Computed values

* CuAl2 (space group I4/mcm), free-standing (101) slab, 0.75 nm thick,, 12 atomic layers, Al termination top and bottom, bulk-truncated d12(Al–Cu) = 0.34 Å, ordered N adatoms (4.3 nm⁻²) on the top face only, 300 K, I ∥ [1-1-1]: RPBE on rescaled r2SCAN geometries (remark: not checked against measurements; partly reconstructed from the ideal cut) ballistic conductance normalised to width 4.19 G₀/nm, area-normalized ballistic conductance 0.425 ×10¹⁵ S/m², ballistic conductance per unit area relative to bulk 0.438, conductivity normalised by its bulk value at the same constant τ 0.284, ballistic conductance relative to the clean film along the same crystal direction 0.669
* oxygen vacancy near the a-La2O3/a-SiO2 interface, depth 4.9 Å in a-La2O3 from interface 2, site with 4 La bonds, Fermi level at the a-La2O3 valence-band maximum, referenced to O2 molecules: r²SCAN (remark: one site in one model; not checked against measurements) formation energy for a defect charge of +1 3.12 eV, formation energy for a defect charge of 0 6.69 eV
* Ge(100)-p(2×2) (clean, buckled dimers), C atom (bonded to H, C and 2 Co) of intact adsorbed dicobalt hexacarbonyl tert-butylacetylene, surface coverage 0.78 nm⁻²: HSE06 ΔSCF on r2SCAN+rVV10 geometries (remark: not checked against measurements; partly dissociated, with a bond stretched by over 18%; less sure, as electrons probably drifted into a level that the hole pulls down) core-level C 1s binding-energy shift (relative to C bonded to H, C and 2 Co in gaseous CCTBA) -1.43 eV
* Ag_Mo in free-standing monolayer 2H-MoSe2: HSE (remark: the defect holds the carrier little better than the perfect sheet does; such values missed their lab check) double acceptor level (−2/−1) above Ev 2.17 eV, double acceptor level (−2/−1) below Ec -0.19 eV, ε(-1/-2) vs. vacuum -3.56 eV
* dissociation step Mo(NH3)P(PF3)(ad) → Mo(NH3)P(ad) + PF3(ad) on β-Mo2N(001) with mixed Mo/N termination: harmonic transition-state theory on RPBE//rev-vdW-DF2 (remark: only an estimate, as no saddle converged; further bonds break past the saddle) log10(k1/s⁻¹), forward step, T = 200 °C 10.6, log10(k1/s⁻¹), forward step, T = 300 °C 10.9, log10(k1/s⁻¹), forward step, T = 400 °C 11.2, log10 of the site-normalized backward rate constant in s⁻¹ at unit coverages, 300 °C 10.8
* surface reaction Si2H6_ad → SiH3SiH2_ad + H_ad on Si-terminated Mo3Si(110) in the presence of 17.0 coadsorbed O per nm², simulation cell of 1.35 nm² in the surface plane: harmonic transition-state theory on r2SCAN+rVV10//rev-vdW-DF2 (remark: the same calculation in rev-vdW-DF2 missed its lab check on clean surfaces' barriers; the surface itself rearranges; the layer rearranges into a lower form than its reference; it may split as it lands; the layer has a lower arrangement that the search missed; the barrier may be too high, as the path starts above the reactants' lowest state; counts from the reactant's rearranged layer; the top may be too high, as its layer is in a higher form than the reactant's; the search may have missed a lower arrangement of the layer; may include a further rebuilding of the surface) log10(k1/s⁻¹), forward step, T = 200 °C -36.0, log10(k1/s⁻¹), forward step, T = 300 °C -27.5, log10(k1/s⁻¹), forward step, T = 400 °C -21.6
* AlN, B–B defect pair (B_Al–B_Al), charge -1, spin 1/2, about C1 symmetry, nucleus: Al with 4 N at 1.89 to 1.94 Å, 2.47 Å from the atom with the most spin: HSE (remark: this charge is never the stable one) aluminum-27 nuclear quadrupole coupling eQV_zz/h -2.06 MHz, nuclear quadrupole coupling asymmetry η 0.44, spin density integrated over the atom's Voronoi cell 0.072 electrons, spin-up minus spin-down s occupation in the atom's PAW sphere -0.001 electrons, atomic p spin population ρp (PAW sphere) 0.011 electrons, d-orbital spin population in the atom's PAW sphere 0.015 electrons
* antipolar orthorhombic (Pbca) HfO2 with Sc on 12.5% of the cation sites and compensating vacancies on 3.12% of the O sites, clamped to the polar phase's (001) plane at +2% biaxial strain, in its own lowest orientation, one quasi-random Hf28Sc4O62 cell: HSE06 on r2SCAN+rVV10 geometries (remark: not checked against measurements) relative energy (polar Pca2_1 film = 0) -12.4 meV per formula unit
* 4H-SiC (space group P63mc), B on Si's site next to interstitial F, 4H polytype, charge -1, spin 1/2, on the quasi-cubic site of Si, about C1 symmetry, nucleus: Si with 4 C at 1.80 to 1.91 Å, 1.8 Å from the atom with the most spin: HSE (remark: this charge is never the stable one; the isotropic part lacks core polarization) ²⁹Si HFC Axx (principal value of smallest magnitude) -4.13 MHz, intermediate-magnitude principal value of the ²⁹Si hyperfine tensor -6.00 MHz, ²⁹Si A-tensor eigenvalue of greatest magnitude -13.0 MHz
* hydroxylated m-ZrO2(-111) slab with 4.5 bridge-bonded OH per nm² of surface, Al atom (bonded to 3 Cl, and to 2 O of the surface) of intact adsorbed AlCl3, surface coverage 0.75 nm⁻²: r2SCAN ΔSCF on r2SCAN+rVV10 geometries (remark: its lab check passed, but had no case like this; its calibration, in a metal, may not carry over; a bond of the surface opens) Al 2p3/2 core-level binding energy (CLBE, from the surface's pre-adsorption vacuum level, aligned to one measured peak) 79.29 eV
* amorphous Al2O3 with 7.2 OH per nm², reaction O-H* + ZnEt2 → O-ZnEt* + C2H6 (first ligand exchange), 1.11 nm² cell: r2SCAN+rVV10 (remark: not checked against measurements; one patch of a glass that a learned potential made) energy of adsorption before reaction, with negative values for bound states -1.11 eV, ΔE_rxn from the separated reactants to the separated products -2.03 eV, reaction energy at the most stable site found, from separated reactants to separated products -2.13 eV, reaction energy from separated reactants to adsorbed products, before desorption -2.38 eV, energy cost of desorbing the gaseous product from the surface 0.35 eV
* a-InGaZnO (In:Ga:Zn = 3:2:1), In atom (with a share of the trapped electrons; neighbours O at 2.14, 2.26, 2.27 and 2.34 Å; nearest metal In at 3.00 Å; 4.72 Å from the defect) at interstitial H (charge -1; as a hydroxyl; nearest metals In at 2.4 Å, Zn at 2.4 Å, In at 2.5 Å, Ga at 2.6 Å and In at 3.1 Å): r²SCAN (remark: not checked against measurements; a learned potential made the glass; metals trap two of the electrons, and in HSE06 such forms are almost never as stable as charge +1; without the cell's charged background, about 0.2 eV higher per unit of positive charge; with the core hole its sign may differ) initial-state In 1s core-level shift (CLS) from the mean In binding energy in the defect-free film 0.26 eV, initial-state In 1s core-level binding energy shift relative to the same atom in the defect-free structure 0.14 eV